Compound & Space group & System & Method & Remark & Result \\
\hline
Pb4SnS2Se3 & R3m & P substituting for Se (site 3 of 3), 1 in 12 & r2SCAN+SOC & doubtful: it includes the strain energy of another functional's geometry & ΔE$_{sub}$ 1.49 eV \\
KBaMo6Te6 & P-6 & - & PET-OMat-S (machine-learned potential) & - & speed of sound (shear waves, polycrystal) 1.723 km s⁻¹; elastic-constant Debye temperature T$_D$ 189.7 K \\
Na$_5$BrI$_4$ & I4/mmm & - & HISS+SOC & - & calculated minimum direct band gap 4.697 eV \\
CoAlCl$_6$ & - & v$_{\mathrm{Co}}^{0}$ center in a sheet, simulation box of 32 atoms & r2SCAN meta-GGA & - & net μ$_{spin}$ per cell 3 Bohr magnetons; largest single-site spin moment (m$_{max}$) 0.244 Bohr magnetons \\
Mo3Ru2Ni & P-6m2 & (11-20) surface, 6.8 Å film & DFT (PBEsol) & - & electronic DOS in a window of about ±0.2 eV centered on the Fermi energy 1.103 states/eV per atom \\
Hf$_3$Ir$_5$ & Pbam & - & DFT-LDA & - & electronic DOS in a window of about ±0.4 eV centered on the Fermi energy 0.435 states/eV per atom \\
SrIr$_2$Si$_2$ & I4/mmm & (1 0 0) surface plane, 12.3 Å thick film & HSE06 hybrid DFT & - & electron work function 4.10 eV \\
AgCuIn$_2$Sn$_2$S$_8$ & Imm2 & Sn$_{\mathrm{i}}^{0}$ center, 28-atom host supercell, chemical potentials taken from the elemental phases & MACE-MPA-0 (machine-learned potential) & - & defect formation energy 0.98 eV \\
IrNiCuAl & - & (110)-oriented film, about 8 Å thick, with cobalt in place of the outermost aluminum & DFT (PBEsol) & - & electronic DOS in a window of about ±0.2 eV centered on the Fermi energy 0.960 states/eV per atom; spin polarization near the Fermi level -42.54 %; largest single-site spin moment (m$_{max}$) 1.924 Bohr magnetons \\
ZnIn2S4 & - & neutral Zn vacancy in a sheet, 28-atom cell & DFT (PBEsol) & doubtful: the moment doesn't fit the electron count, so bands are partly filled on this k-mesh & net μ$_{spin}$ per cell 1.778 Bohr magnetons; largest single-site spin moment (m$_{max}$) 0.343 Bohr magnetons \\
LaIrAl$_2$ & Cmcm & (0 0 1) surface plane, 14.6 Å thick film & DFT (PBEsol) & - & electron work function 3.83 eV \\
VB3 & C2/m & - & DFT-LDA & - & electronic DOS in a window of about ±0.4 eV centered on the Fermi energy 0.189 states/eV per atom \\